First-principles data

We ran HSE06 hybrid DFT on a sheet of SnPtS4 and found that its computed minimum direct band gap is 2.696 eV.